DFT results

the aqueous cleavage of the Si-O bond of SiF3-OAl(OH)2(H2O) (a cluster model of a silicate of Al) by HF, 3 further explicit waters, etchant at 1 mol/L, associative path / ωB97M-V/C-PCM//B3LYP-D4 (remark: this method missed its lab check; the change with temperature is unreliable; the metal has fewer neighbors than in many solids, so may react far more easily than its film; the metal may hold too few waters; forms with a further bridge, which can be much lower, were left out) / decadic logarithm of the Eyring–Polanyi rate per bond in s⁻¹ at 80 °C with etchant at 1 mol dm⁻³: 6.6
adsorbed Al(Me-amd)I2 on the aluminum-terminated (100) face of NiAl, Me-amd: N,N'-dimethylacetamidinate / RPBE//rev-vdW-DF2 (remark: the same calculation in rev-vdW-DF2 missed its lab check on binding energies; a bond is so stretched that an adsorbate may be little more than its pieces) / harmonic free energy of adsorption at 10 Pa and 200 °C: 0.26 eV / harmonic free energy of adsorption at 10 Pa and 300 °C: 0.62 eV / harmonic free energy of adsorption at 10 Pa and 400 °C: 0.96 eV
zinc-blende GaP [F-43m], Sb on Ga's site, net spin 0 μB at charge 0 and 1 μB at charge -1 / HSE06 + one-dimensional multiphonon theory (remark: such values missed their lab check badly, and real capture can be far faster) / electron capture cross section by direct multiphonon emission at 300 K for the defect in charge state 0: 3e-15 cm² / electron capture cross section by direct multiphonon emission at 150 K for the defect in charge state 0: 1.7e-15 cm² / electron capture cross section by direct multiphonon emission at 450 K for the defect in charge state 0: 3.1e-15 cm² / nonradiative electron capture coefficient at 300 K, direct multiphonon emission, for a center initially in charge state 0: 5.6e-08 cm³/s / activation energy of the electron capture cross-section near 300 K, charge state 0: 0.01 eV
MgO, Au_Mg defect, total spin moment of 1 μB in the +2 charge state and 2 μB in the +1 charge state / HSE06 (remark: the spin is unsure) / ΔQ (+2/+1): 1.53 amu^½ Å / peak atomic displacement for the +2/+1 charge-state pair: 0.15 Å